| Formula | Space group | System | Theory | Remark | Result | measured |
|---|---|---|---|---|---|---|
| MgCd5Se5Te | Cm | - | PET-MAD-S 1.6 (machine-learned potential) | - | isotropic shear modulus μ (Hill approximation) 15.63 GPa; VRH-averaged elastic modulus E 42.06 GPa; ν (Hill average) 0.346; polycrystalline longitudinal sound velocity 3.562 km s⁻¹; speed of sound (shear waves, polycrystal) 1.730 km s⁻¹; θ_D from the mean sound velocity 187.6 K | - |
| tetragonal BiSbO4 | P-4m2, no. 115 | under an applied pressure of 8 GPa | TPSS | - | calculated energy gap 0.00 eV | - |
| orthorhombic TaW2MoS8 | Pmm2, no. 25 | uniaxial [100] strain of +1.6% | GFN1-xTB (tight binding) | - | mean atomic volume 17.2 Å3/atom | - |
| tetragonal Si3GeSn2 | I-4m2, no. 119 | - | GGA-PBE | - | softest optical mode frequency at q = 0 (negative if unstable) 64.71 1/cm | - |
| WO3 | P4/nmm | - | HSE06 | - | calculated energy gap 1.70 eV | WO3 (monoclinic): band gap 2.6 eV (approximate value) |
| rhombohedral Li2MgSnGe2 | R3m, no. 160 | +1.6% equibiaxial strain in (0001) | PET-MAD-S 1.6 (machine-learned potential) | - | mean atomic volume 21.6 Å3/atom | - |
| TiZrCN | R3m | - | TPSS | doubtful: it includes the strain energy of another functional's geometry | heat of formation -1.42 eV/atom | - |
| tetragonal BaSrZr2O6 | P4/mmm, no. 123 | +1% equibiaxial strain in (001) | HSE06@PBE | - | calculated energy gap 5.04 eV | - |